VPd2Pt (space group P4/mmm, #123) by r2SCAN -> volume per atom 14.6 Å^3/atom